We ran HSE06 on Pb2Cl5F in I4mm (remark: doubtful: the cell and its end members may not have kept one structure) and found that its energy relative to the composition-weighted average of PbF3 and PbCl3 in their Fm-3m forms is -8.551 meV/atom.